formula & symmetry & case & functional & remark & result \\
\hline
the reaction Ta(CH3O)4(NH2)* → Ta(CH3O)3(NH2)* + CH3O* on N-terminated ε-TaN(10-11) & - & - & harmonic transition-state theory on rev-vdW-DF2 & this method missed its lab check on barriers & log10 of the site-normalized backward rate constant in s⁻¹ at unit coverages, 300 °C 0.5 \\
Hf1 O4 Zr1 & Pc, #7 & Si replacing Hf neighboring Sc replacing Hf, polar orthorhombic phase, Hf and Zr in alternate (001) planes, charge 0, spin 1/2, about C1 symmetry, nucleus: Zr with 7 O at 2.04 to 2.34 Å, 3.53 Å from the atom with the most spin & PBEsol on HSE06 geometries & a lower, rearranged state exists; the isotropic part is numerically unsure by about 3 MHz; the isotropic part lacks core polarization & ⁹¹Zr isotropic hyperfine coupling constant 3.99 MHz \\
La diffusion in the Rh bulk & - & - & RPBE & the same calculation in r2SCAN missed its lab check & total activation energy for diffusion 2.53 eV \\
aqueous reduction reaction [TeO2F(OH)3]²⁻ + 2 H⁺ + 2 e⁻ ⟶ [TeO2F(OH)]²⁻ + 2 H2O & - & - & PBE0-D3(BJ)/SMD//B3LYP-D4 with no outer waters & the same calculation in ωB97M-V/SMD missed its lab check; the method's mean absolute error on like measurements is 0.38 V & standard redox potential (vs. SHE) 1.00 V \\
Ni3Si & Pm-3m & Mg migration by the vacancy mechanism, on Ni's site, paired with a vacancy of Ni & optB86b-vdW on r2SCAN geometries & the same calculation in r2SCAN missed its lab check; an upper bound & activation energy of diffusion at a fixed vacancy concentration 0.86 eV \\
pristine Ir(111) slab & - & band of the Ir-O stretch of O bonded to Ir and Mo (2 modes per cell) at the reacting site before the step MoO2Cl* → MoO2* + Cl* (earlier: MoO2Cl2 dissociates at its bond to Cl), slab model with a cell area of 1.0 nm² & r2SCAN+rVV10 & such values missed their lab check in r2SCAN+rVV10 & lowest harmonic frequency in the band 358 cm^-1; ν̃_harm of the band's highest-wavenumber component 391 cm^-1 \\
the product complex of the gas-phase ligand exchange Nb(CH3)2Cl3 + Al(CH3)3 → Nb(CH3)3Cl2 + Al(CH3)2Cl & - & singlet & ωB97X-D3(BJ) & - & r(Al–Cl) for the bond made in the reaction 2.26 Å; Al–Cl Mayer BO (bond made in the reaction) 0.66 \\
gaseous YBr3 & - & name: yttrium tribromide & binary-encounter-Bethe (BEB) theory on G0W0 levels//ωB97X-D3(BJ) & not checked against measurements & electron-impact total ionization cross section (TICS) at 12 eV 0.850 Å²; electron-impact total ionization cross section (TICS) at 15 eV 4.32 Å²; electron-impact total ionization cross section (TICS) at 20 eV 8.83 Å²; electron-impact total ionization cross section (TICS) at 30 eV 13.9 Å²; electron-impact total ionization cross section (TICS) at 50 eV 17.1 Å²; electron-impact total ionization cross section (TICS) at 70 eV 17.2 Å² \\
additional Br atom in a-Ta2N & - & averaged over structural models, half occupation of the deepest site at equilibrium with ideal-gas Br2 & DFT-r2SCAN & not checked against measurements; a cell of the glass isn't fully settled; a most stable site has a host atom moved to another place, and a lower one may have been missed; a site's energy may be too low, if the glass itself settled; a learned potential made the glass & log₁₀ P (gas pressure P in bar) at 25 °C 15.2; log₁₀ P (gas pressure P in bar) at 100 °C 14.0; log₁₀ P (gas pressure P in bar) at 400 °C 11.9 \\
magnesium and niobium co-doped tetragonal-phase Hf0.5Zr0.5O2 (P42/nmc), at 6.25% and 12.5% of cation sites, respectively & - & 0 GPa, Hf13Zr13Nb4Mg2O64 quasirandom supercell, single configuration & DFT-HSE06 & the same calculation in r2SCAN+rVV10 missed its lab check; the tetragonal cell is distorted, and is tetragonal only on average & εr^S (static, mean) 32.1; minimum principal value of the static relative permittivity tensor at fixed strain 19.2; intermediate principal static dielectric constant at constant strain 31.9; highest principal component of the static clamped-strain permittivity 45.2 \\
hexagonal Os & P63/mmc, #194 & substitutional Fe solute on the Os site at the (0001) deformation fault (I2) & DFT-r2SCAN & not checked against measurements & segregation energy at the site closest to the fault plane (negative = bound) -0.235 eV \\
interstitial In in amorphous HfO2 & - & charge state 0, averaged over the lowest-energy site in each cell & r2SCAN+rVV10 on r2SCAN geometries & not checked against measurements; a learned potential made the glass; charge or spin leaves the guest in some cells & solution energy with bulk indium as the reference state 2.19 eV; solution energy with a gas-phase In atom as reference -0.46 eV \\
cubic Al1 Ru1 & Pm-3m, #221 & C_i-O_i defect pair, CsCl-structured host, 108-site supercell, separation 3.07 Å, disjoint first-neighbour shells, local environment of C: 2 Al, 4 Ru and of O: 2 Al, 2 Ru & PBEsol on rescaled r2SCAN geometries & not checked against measurements & binding energy of the complex (positive if association is favoured) -0.283 eV \\
cubic Te1 Zn1 & F-43m, #216 & H interstitial, μ_tot(q = 0) = 1 μB, μ_tot(q = -1) = 0 μB & HISS & one charge is never the lowest (negative U); such values missed their lab check & vertical optical ionization energy, hole to the valence band, initial charge state 0 2.62 eV \\
Li-for-W substitution in amorphous Ni55W45 & - & mean of the per-site values & PBEsol on r2SCAN geometries & the same calculation in r2SCAN missed its lab check; a learned potential made the glass; only 1 site gave a value; sites were chosen for an easy hop of the host's atom & excess activation energy of vacancy-mediated hopping over W's own (hop barrier difference less vacancy binding) -0.75 eV \\
a-GaZnO (Ga:Zn = 2:1) & - & Zn atom (bonded to 4 O; 3.30 Å from the defect) at an O vacancy (charge +2; the missing O was bonded to 3 Ga; nearest metals Ga at 2.5 Å, Ga at 3.3 Å, Zn at 3.3 Å, Zn at 3.4 Å and Ga at 3.5 Å) & LAK on r2SCAN geometries & such values missed their lab check; a learned potential made the glass; includes a lasting rearrangement of the glass & ⁶⁷Zn NQCC (C_Q) -17.0 MHz \\